Calculated properties

ordered Mg0.375Zn0.625S in #156 by PBEsol → V/N 20.4 Å3/atom
Au7Ge in #225 by r2SCAN+rVV10 → V/N 17.3 Å3/atom
In2AlAsSb2 in #44 by PBEsol → V/N 30.4 Å3/atom
CuRh2Zn in I-4m2 by PBEsol → V/N 13.0 Å3/atom